Simulation summary

compound & case & theory & remark & result \\
\hline
amorphous indium-zinc oxide (2:1 In:Zn) & In atom (with a share of the trapped electrons; neighbours O at 2.16, 2.17, 2.31 and 2.36 Å; nearest metal In at 3.04 Å; 2.89 Å from the defect) at interstitial H (charge -1; as a hydroxyl; nearest metals In at 2.3 Å, Zn at 2.3 Å, In at 2.4 Å, In at 2.5 Å and In at 2.9 Å) & HSE06 ΔSCF on r2SCAN geometries & not checked against measurements; a learned potential made the glass; it may ionize in a larger cell; metals trap two of the electrons, and in HSE06 such forms are almost never as stable as charge +1; includes a lasting rearrangement of the glass; without the cell's charged background, about 0.2 eV higher per unit of positive charge & In 3d chemical shift in binding energy, referenced to the average of all In sites in the defect-free film -0.78 eV \\
amorphous In-Ga-Zn oxide (In:Ga:Zn = 1:1:2) & In atom (with a share of the trapped electrons; neighbours O at 2.09, 2.12 and 2.28 Å; nearest metal Zn at 2.53 Å; 2.9 Å from the defect) at interstitial H (charge -1; as a hydroxyl; nearest metals Zn at 2.6 Å, Zn at 2.6 Å, Ga at 2.6 Å, Ga at 2.6 Å and In at 2.9 Å) & HSE06 ΔSCF on r2SCAN geometries & not checked against measurements; a learned potential made the glass; metals trap two of the electrons, and in HSE06 such forms are almost never as stable as charge +1; includes a lasting rearrangement of the glass; without the cell's charged background, about 0.2 eV higher per unit of positive charge & In 3d chemical shift in binding energy, referenced to the average of all In sites in the defect-free film -0.25 eV \\
InGaZnO$_4$ in a low-density amorphous state at 4.75 g/cm³ & In atom (with a share of the trapped electrons; neighbours O at 2.15 and 2.28 Å; nearest metal In at 3.42 Å; 3.87 Å from the defect) at an O vacancy holding one H (charge -1; as H on metal; the missing O was bonded to 1 Ga and 2 Zn; nearest metals Ga at 1.8 Å, Zn at 2.3 Å, Zn at 2.7 Å, In at 3.1 Å and Ga at 3.8 Å) & LAK ΔSCF on r2SCAN geometries & not checked against measurements; a learned potential made the glass; metals trap two of the electrons, and in HSE06 such forms are almost never as stable as charge +1; without the cell's charged background, about 0.2 eV higher per unit of positive charge & In 3d chemical shift in binding energy, referenced to the average of all In sites in the defect-free film -0.28 eV \\
In$_2$O$_3$ with an amorphous structure & In atom (neighbours O at 2.04, 2.08, 2.19, 2.19 and 2.33 Å; nearest metal In at 3.17 Å; 2.91 Å from the defect) at interstitial H (charge +1; as a hydroxyl; nearest metals In at 2.6 Å, In at 2.8 Å, In at 2.9 Å, In at 3.2 Å and In at 3.3 Å) & HSE06 ΔSCF on r2SCAN geometries & not checked against measurements; a learned potential made the glass; without the cell's charged background, about 0.2 eV higher per unit of positive charge & In 3d chemical shift in binding energy, referenced to the average of all In sites in the defect-free film 0.07 eV \\
amorphous indium-zinc oxide (1:3 In:Zn) & In atom (with a share of the trapped electrons; neighbours O at 2.11, 2.21, 2.30 and 2.38 Å; nearest metal Zn at 2.86 Å; 1.42 Å from the defect) at an O vacancy holding one H (charge -1; as H on metal; the missing O was bonded to 1 In and 3 Zn; nearest metals In at 1.4 Å, Zn at 1.8 Å, Zn at 2.1 Å, Zn at 2.7 Å and Zn at 3.3 Å) & LAK ΔSCF on r2SCAN geometries & not checked against measurements; a learned potential made the glass; it may ionize in a larger cell; metals trap two of the electrons, and in HSE06 such forms are almost never as stable as charge +1; without the cell's charged background, about 0.2 eV higher per unit of positive charge & In 3d chemical shift in binding energy, referenced to the average of all In sites in the defect-free film -0.57 eV \\
amorphous indium-zinc oxide (1:2 In:Zn) & In atom (with a share of the trapped electrons; neighbours O at 2.15, 2.16, 2.16, 2.33 and 2.37 Å; nearest metal Zn at 2.76 Å; 2.1 Å from the defect) at an O vacancy (charge 0; the missing O was bonded to 2 In and 2 Zn; nearest metals Zn at 1.7 Å, In at 1.8 Å, In at 2.1 Å, Zn at 2.9 Å and Zn at 3.5 Å) & HSE06 ΔSCF on r2SCAN geometries & not checked against measurements; a learned potential made the glass; it may ionize in a larger cell & In 3d chemical shift in binding energy, referenced to the average of all In sites in the defect-free film -0.27 eV \\
amorphous In-Ga-Zn oxide (In:Ga:Zn = 2:3:1) & In atom (with a share of the trapped electrons; neighbours O at 2.14, 2.18, 2.26 and 2.56 Å; nearest metal Ga at 2.63 Å; 1.39 Å from the defect) at an O vacancy (charge 0; the missing O was bonded to 1 In and 2 Ga; nearest metals In at 1.4 Å, Ga at 2.0 Å, Ga at 2.5 Å, Zn at 3.5 Å and Ga at 3.5 Å) & HSE06 ΔSCF on r2SCAN geometries & not checked against measurements; a learned potential made the glass & In 3d chemical shift in binding energy, referenced to the average of all In sites in the defect-free film -0.66 eV \\
amorphous In-Ga-Zn oxide (In:Ga:Zn = 4:2:3) & In atom (with a share of the trapped electrons; neighbours O at 2.13, 2.14, 2.14 and 2.32 Å; nearest metal Ga at 2.61 Å; 4.18 Å from the defect) at interstitial H (charge -1; as a hydroxyl; nearest metals Zn at 2.3 Å, Ga at 2.3 Å, Zn at 2.6 Å, Zn at 2.7 Å and In at 2.7 Å) & r2SCAN ΔSCF & not checked against measurements; a learned potential made the glass; metals trap two of the electrons, and in HSE06 such forms are almost never as stable as charge +1; without the cell's charged background, about 0.2 eV higher per unit of positive charge & In 3d chemical shift in binding energy, referenced to the average of all In sites in the defect-free film -0.45 eV \\
amorphous oxide with a metal composition of In:Ga:Zn = 10:1:1 & In atom (with a share of the trapped electrons; neighbours O at 2.07, 2.11 and 2.13 Å; nearest metal In at 3.17 Å; 3.86 Å from the defect) at an O vacancy holding one H (charge -1; as H on metal; the missing O was bonded to 3 In; nearest metals In at 2.1 Å, In at 2.1 Å, In at 3.1 Å, In at 3.6 Å and Ga at 3.7 Å) & r2SCAN ΔSCF & not checked against measurements; a learned potential made the glass; it may ionize in a larger cell; metals trap two of the electrons, and in HSE06 such forms are almost never as stable as charge +1; includes a lasting rearrangement of the glass; without the cell's charged background, about 0.2 eV higher per unit of positive charge & In 3d chemical shift in binding energy, referenced to the average of all In sites in the defect-free film -1.03 eV \\
amorphous oxide with a metal composition of In:Ga:Zn = 2:1:1 & In atom (with a share of the trapped electrons; neighbours O at 2.11, 2.22, 2.23 and 2.42 Å; nearest metal Zn at 2.56 Å; 2.94 Å from the defect) at an O vacancy holding one H (charge -1; as H on metal; the missing O was bonded to 2 In and 2 Zn; nearest metals Zn at 1.5 Å, Zn at 2.1 Å, In at 2.5 Å, In at 2.5 Å and In at 2.9 Å) & LAK ΔSCF on r2SCAN geometries & not checked against measurements; a learned potential made the glass; it may ionize in a larger cell; metals trap two of the electrons, and in HSE06 such forms are almost never as stable as charge +1; includes a lasting rearrangement of the glass; without the cell's charged background, about 0.2 eV higher per unit of positive charge & In 3d chemical shift in binding energy, referenced to the average of all In sites in the defect-free film -0.32 eV \\
amorphous indium-gallium oxide (1:1 In:Ga) & nearest metal to an H on metal at interstitial H (charge -1) & r2SCAN ΔSCF & not checked against measurements; a learned potential made the glass; without the cell's charged background, about 0.2 eV higher per unit of positive charge; some sites include a lasting rearrangement of the glass; most sites probably have a lower form & ΔE$_B$(In 3d) relative to the In average in the defect-free film (minimum of 6 In sites) -0.77 eV; In 3d BE shift vs. the defect-free film's In mean (highest of 6 sites occupied by In) 0.15 eV \\
amorphous indium-zinc oxide (1:5 In:Zn) & In atom (neighbours O at 2.08, 2.09, 2.17, 2.18 and 2.25 Å; nearest metal Zn at 2.92 Å), defect-free, melt-quenched sample 1 & HSE06 ΔSCF on r2SCAN geometries & not checked against measurements; a learned potential made the glass & In 3d chemical shift in binding energy, referenced to the average of all In sites in the defect-free film -0.13 eV \\